HSE06 on r2SCAN geometries gives a Zn atom (neighbours O at 1.84, 1.90 and 1.93 Å; H at 1.74 Å; nearest metal Ga at 2.91 Å; 1.74 Å from the defect) at interstitial H (charge 0; as H on metal; nearest metals Zn at 1.7 Å, In at 2.6 Å, In at 2.8 Å, In at 3.0 Å and Ga at 3.2 Å) in amorphous InGaZnO4 of low density (4.75 g/cm³) (remark: a learned potential made the glass; the structure isn't a minimum in HSE06; this form is never the stable one in HSE06) a net s spin on the atom (in its PAW sphere) of -0.010 electrons, a net p spin on the atom (in its PAW sphere) of 0.027 electrons and a net d spin on the atom (in its PAW sphere) of 0.065 electrons.